Computed values

Compound; Space group; System; Functional; Remark; Formation energy [eV]
orthorhombic Si3Ti2; Fmmm; neutral H interstitial (H_i), in the silicon-rich limit, using a cell of 30 atoms; HSE06; doubtful: it includes the strain energy of another functional's geometry; 0.58
trigonal Cd4S5TeZn2; P3m1; neutral Cd antisite on the Zn site (Cd_Zn) (next to 4 S), 36-atom cell, μ_i = μ_i(pure element); r²SCAN+rVV10; -; 0.01
rhombohedral CdS; R3m; neutral S vacancy (V_S) (site 2 of 4), in the cadmium-rich limit, using a cell of 32 atoms; PBEsol; -; 1.48
orthorhombic Rh5V3; Amm2; neutral vanadium vacancy (Vac_V) (site 2 of 3), in the rhodium-rich limit, using a cell of 32 atoms; r²SCAN+D3(BJ)-ATM; doubtful: the cells may be in different spin or electronic states, so their differences needn't come from the stated change; 0.79